We ran DFT-r2SCAN on hexagonal YCu2Al (P63/mmc, No. 194) and found that its principal component of the electric field gradient at the yttrium site is -2.05 ×10²¹ V/m², its asymmetry parameter η of the Y EFG tensor is 0.00, its principal component of the electric field gradient at the copper site is 2.28 ×10²¹ V/m², its asymmetry parameter η of the Cu EFG tensor is 0.00, its magnitude of e²qQ/h at the Cu site is 12.1 MHz and its position of the highest-frequency peak in the copper NQR spectrum is 6.06 MHz.

We ran DFT-r2SCAN on trigonal YNp2O6 (P-3m1, No. 164) and found that its minimum Np–O interatomic distance is 2.13 Å and its minimum Y–O interatomic distance is 2.37 Å.

When tetragonal Sr3LaIn4 (P4/mmm, No. 123) is calculated with DFT-r2SCAN, the minimum La–In interatomic distance is 3.43 Å and the minimum Sr–In interatomic distance is 3.50 Å.

When monoclinic Li4RhSiO6 (C2, No. 5) is calculated with DFT-r2SCAN, the minimum Si–O interatomic distance is 1.79 Å, the minimum Rh–O interatomic distance is 1.95 Å and the minimum Li–O interatomic distance is 2.01 Å.